First-principles data

DFT (r2SCAN) gives an N vacancy with added Cl near the interface of Si3N4 on the polar faces of Al0.25Ga0.75N (1.2 Å into the amorphous Si3N4 from interface 1, the metal face, (0001), of Al0.25Ga0.75N against Si3N4) (remark: one site in one model; a metastable level in HSE06; includes a wider rearrangement of the stack; the same calculation in HSE06 missed its lab check) a transition level above valence band of Al0.25Ga0.75N (+1/0) of 2.18 eV.
DFT (r2SCAN) predicts that an O vacancy close to the SiO$_2$/Al$_{0.25}$Ga$_{0.75}$N interface for the two polar orientations of Al$_{0.25}$Ga$_{0.75}$N (interface 2, Al$_{0.25}$Ga$_{0.75}$N (000$\bar{1}$) (N face)/amorphous SiO$_2$, d = 5.8 Å into the SiO$_2$, site bonded to 2 Si atoms) (remark: one site in one model; a metastable level in HSE06; a nearby site is lower; a lower state of another sort isn't counted; the same calculation in HSE06 missed its lab check) has a transition level above valence band of Al0.25Ga0.75N (+1/0) of 0.71 eV.